First-principles data

With ωB97X-D3(BJ), we obtain for gaseous TaCl4(hfac)⁺ (doublet, cation of: tetrachloro(hexafluoroacetylacetonato)tantalum) a largest Cl-Ta-O angle of 166 degrees and a O-Ta-O angle of 75 degrees.